DFT results

LiAgGa2S4 in No. 82, temperature: 300, mass of: Li, mass: 63.5; Boltzmann equation in r²SCAN, with Li's mass set to 63.5; coherence fraction κC/(κP + κC) at room temperature from r2SCAN BTE calculations with one element's mass modified: 3.40 %; Γ_4ph/Γ_total of heat-carrying phonons at room temperature (r2SCAN, BTE, mass of one element changed): 19.9 %; phonon mean free path at 50% cumulative lattice thermal conductivity at room temperature (BTE, r2SCAN, one element's mass changed): 86.4 nm; κph,a (300 K, r2SCAN BTE, modified mass for one atomic species): 3.10 W/(m K); κl,b (300 K, BTE, r2SCAN, mass substitution on one element): 3.10 W/(m K); r²SCAN Boltzmann transport lattice thermal conductivity κ_lat along c at room temperature with an artificial mass for one element: 2.82 W/(m K)
BaIn2Sb4 in No. 62; HSE06 hybrid DFT; calculated smallest direct gap: 0.65 eV; calculated band gap including spin-orbit coupling: 0.49 eV; vs experiment: band gap = 0.1 eV (approximate)
TiCl2F in Immm; Boltzmann equation in r²SCAN+U+rVV10; relative contribution of phonon coherences to the lattice thermal conductivity at room temperature (BTE, r2SCAN+U): 1.84 %; r2SCAN+U BTE mode-averaged phonon linewidth normalized by frequency at room temperature: 2.24 %
MgGaO(BO3) in No. 62; r²SCAN+rVV10; compression modulus: 168 GPa